Calculated properties

r²SCAN predicts that Ti4O3N (Pm-3m) has a formation energy from the elements of -2.40 eV per atom.
r²SCAN gives Al3ZnY2 (Fmmm) a formation energy from the elements of -0.54 eV per atom.
r²SCAN predicts that FeBe3 (Pm-3m) has a formation energy from the elements of -0.16 eV per atom.
vdW-DF-cx predicts that dizirconium carbide (R-3m) has a formation energy from the elements of -0.70 eV per atom.
r2SCAN+rVV10 predicts that Mg3Ga2S6 (R3) has a formation energy from the elements of -1.24 eV per atom.
r²SCAN predicts that Sr3NiIrO6 (R-3c) has a formation energy from the elements of -2.17 eV per atom.
r²SCAN predicts that Fe2Ba4Se4I5 (I4/m) has a formation energy from the elements of -1.69 eV per atom.
r²SCAN gives RuSb (Pnma) a formation energy from the elements of -0.15 eV per atom.
vdW-DF3-opt2 gives Nd3N2Cl (P63/mmc) a formation energy from the elements of -1.71 eV per atom.
r²SCAN gives spinel nickel germanate a formation energy from the elements of -1.50 eV per atom.
r2SCAN+rVV10 gives Zn2CdSe3 (Imm2) a formation energy from the elements of -0.79 eV per atom.
r²SCAN gives Mn7F16 (C2/m) a formation energy from the elements of -2.86 eV per atom.